First-principles data

We ran r2SCAN on CaHfZrN3 (P-3m1, #164) and found that its spectral width of the transparent region above the lowest plasmon frequency is 0.00 eV, its bandwidth of hyperbolic dispersion is 0.20 eV, its chroma √(a*² + b*²) is 25, its L* colour parameter is 44, its colour coordinate a* is 23 and its CIE 1976 colour parameter b* is -8.
We ran r2SCAN+rVV10 on NaSc3S4 (R-3m, #166) and found that its spectral width of the transparent region above the lowest plasmon frequency is 0.82 eV, its bandwidth of hyperbolic dispersion is 0.43 eV, its chroma √(a*² + b*²) is 31, its L* colour parameter is 35, its colour coordinate a* is 26 and its CIE 1976 colour parameter b* is -16.
When MgSc2Hf2TiN6 (C2/m) is calculated with r2SCAN, the spectral width of the transparent region above the lowest plasmon frequency is 0.00 eV, the bandwidth of hyperbolic dispersion is 0.00 eV, the chroma √(a*² + b*²) is 25, the L* colour parameter is 44, the colour coordinate a* is 18 and the CIE 1976 colour parameter b* is -18.
We ran r2SCAN on LiHf3N4 (Pm-3m, #221) and found that its spectral width of the transparent region above the lowest plasmon frequency is 0.75 eV, its bandwidth of hyperbolic dispersion is 0.00 eV, its chroma √(a*² + b*²) is 28, its L* colour parameter is 35, its colour coordinate a* is -2 and its CIE 1976 colour parameter b* is -28.
We ran r2SCAN on Na2CrO2 (P-3m1, #164) and found that its spectral width of the transparent region above the lowest plasmon frequency is 1.02 eV, its chroma √(a*² + b*²) is 48, its L* colour parameter is 54, its colour coordinate a* is 28, its CIE 1976 colour parameter b* is 40 and its minimum plasma energy over polarizations is 0.31 eV.
When Mo3O7F2 (C2, #5) is calculated with r2SCAN, the spectral width of the transparent region above the lowest plasmon frequency is 0.85 eV, the bandwidth of hyperbolic dispersion is 0.00 eV, the chroma √(a*² + b*²) is 42, the L* colour parameter is 34, the colour coordinate a* is 40 and the CIE 1976 colour parameter b* is -12.
When Li3CaHf12N16 (Im-3m) is calculated with r2SCAN, the spectral width of the transparent region above the lowest plasmon frequency is 0.25 eV, the bandwidth of hyperbolic dispersion is 0.00 eV, the chroma √(a*² + b*²) is 10, the L* colour parameter is 38, the colour coordinate a* is 1 and the CIE 1976 colour parameter b* is -10.
We ran r2SCAN on Li3Y13O10N6 (R3m, #160) and found that its spectral width of the transparent region above the lowest plasmon frequency is 1.51 eV, its bandwidth of hyperbolic dispersion is 0.68 eV, its chroma √(a*² + b*²) is 52, its L* colour parameter is 43, its colour coordinate a* is 48 and its CIE 1976 colour parameter b* is 21.